r2SCAN predicts that monoclinic Ni2Pt (space group P2/m) has a bulk modulus B of 213 GPa.
r2SCAN+U gives tetragonal manganese tantalate (space group P42/mnm) a bulk modulus B of 196 GPa.
r2SCAN predicts that monoclinic GaNi2Si (space group P21) has a bulk modulus B of 184 GPa.
r2SCAN gives rhombohedral In2Li3Pt2Y (space group R3m) a bulk modulus B of 79 GPa.
r2SCAN predicts that sigma-phase AlNb2 has a bulk modulus B of 167 GPa.
r2SCAN gives monoclinic ErK5Mo4O16 (space group C2/c) a bulk modulus B of 38 GPa.
r2SCAN gives trigonal AsBaCrLiMgO12PTl (space group P-3) a bulk modulus B of 49 GPa.
r2SCAN+rVV10 gives rhombohedral CuIrTe2 (space group R-3m) a bulk modulus B of 73 GPa.
r2SCAN predicts that monoclinic HfS5Y2 (space group C2/m) has a bulk modulus B of 43 GPa.
r2SCAN predicts that monoclinic C5PaSc5 (space group Cm) has a bulk modulus B of 119 GPa.
r2SCAN predicts that Ir4Ga3Al (space group Im-3m) has a bulk modulus B of 249 GPa.
r2SCAN gives tetragonal LaPd6Sn (space group P4/mmm) a bulk modulus B of 139 GPa.
r2SCAN gives monoclinic Bi2CsKNb2O12W (space group C2) a bulk modulus B of 35 GPa.
r2SCAN predicts that tetragonal FeMnSn4 (space group P4/m) has a bulk modulus B of 64 GPa.
r2SCAN predicts that TiVN2 (space group R-3m) has a bulk modulus B of 270 GPa.
r2SCAN predicts that cubic Ca6O8Ru (space group Fm-3m) has a bulk modulus B of 113 GPa.
r2SCAN predicts that Ni5Ir2Al5Si3 (space group R3m) has a bulk modulus B of 197 GPa.
r2SCAN+rVV10 gives tetragonal NaSbSr2Te (space group P4/nmm) a bulk modulus B of 33 GPa.
r2SCAN+U gives monoclinic Fe5Na3O9 (space group C2/c) a bulk modulus B of 95 GPa.
r2SCAN+U predicts that monoclinic nickel(II) nitrate (space group P21/c) has a bulk modulus B of 41 GPa.
r2SCAN+rVV10 gives zinc-blende BePo (space group F-43m) a bulk modulus B of 52 GPa.
r2SCAN+U+rVV10 predicts that rhombohedral Co6O15Ta2Te2 (space group R32) has a bulk modulus B of 67 GPa.
r2SCAN gives tetragonal HfPt5Zn (space group P4/mmm) a bulk modulus B of 198 GPa.
r2SCAN gives rhombohedral Al8Lu3Sc (space group R3m) a bulk modulus B of 92 GPa.
r2SCAN+U+rVV10 gives monoclinic BiCaMn6NaO16Pb (space group Pm) a bulk modulus B of 110 GPa.
r2SCAN+rVV10 gives Pb7GdTh8SeCl47 (space group P1) a bulk modulus B of 26 GPa.
r2SCAN predicts that trigonal Hg3N7Nb3Ta12 (space group P-31m) has a bulk modulus B of 237 GPa.
r2SCAN gives orthorhombic AgCu6O8 (space group Pmn21) a bulk modulus B of 115 GPa.
r2SCAN+rVV10 gives rhombohedral RbScSeTe (space group R3m) a bulk modulus B of 40 GPa.
r2SCAN+rVV10 predicts that NaSc2Mg2B6 (space group P-6m2) has a bulk modulus B of 94 GPa.
r2SCAN gives rhombohedral Ga2N3Ti5 (space group R-3m) a bulk modulus B of 185 GPa.
r2SCAN+D4 gives LiVO2(OH)2 (space group P21) a bulk modulus B of 34 GPa.